When MgAg2GeSe4 (Aem2, #39) is calculated with vdW-DF (remark: doubtful: it includes the strain energy of another functional's geometry), the ΔH_f is -0.36 eV per atom.
When Zn3CuO4 (P-43m, #215) is calculated with mBEEF, the ΔH_f is -1.28 eV per atom.
We ran PBEsol+D3(BJ) on SrLaPSe (R3m, #160) (remark: doubtful: it includes the strain energy of another functional's geometry) and found that its ΔH_f is -1.74 eV per atom.
When Y2NiAl4Ge2 (I4/mmm) is calculated with SevenNet-0 (machine-learned potential), the ΔH_f is -0.66 eV per atom.
We ran MACE-MPA-0 (machine-learned potential) on Sc3PS2 (C2/c, #15) and found that its ΔH_f is -1.80 eV per atom.
When In8P3Sb5 (Cm) (Cm order with 29% unlike pairs) is calculated with PET-OMat-S (machine-learned potential), the ΔH_f is -0.12 eV per atom.
We ran PBEsol on SrPtP6 (C2/m, #12) and found that its ΔH_f is -0.47 eV per atom.
We ran r2SCAN+rVV10 on K2MgCoH6 (P-3m1, #164) (remark: doubtful: it includes the strain energy of another functional's geometry) and found that its ΔH_f is -0.28 eV per atom.
Experiment gives PtS2 (P-3m1) a formation enthalpy of -108.8 kJ/mol. When 1T-PtS2 (P-3m1, #164) is calculated with r2SCAN (remark: doubtful: it includes the strain energy of another functional's geometry), the ΔH_f is -0.45 eV per atom.
When C10H18Br2Sb4Te2Sn (P-1, #2) is calculated with LDA (remark: doubtful: it includes the strain energy of another functional's geometry), the ΔH_f is 0.15 eV per atom.
We ran SevenNet-l3i5 (machine-learned potential) on AgPt7 (R-3m, #166) and found that its ΔH_f is -0.01 eV per atom.
When Bi3SbTe6 (R-3m, #166) (R-3m order with 0% unlike pairs) is calculated with MS-B86bl (remark: doubtful: it includes the strain energy of another functional's geometry), the ΔH_f is -0.19 eV per atom.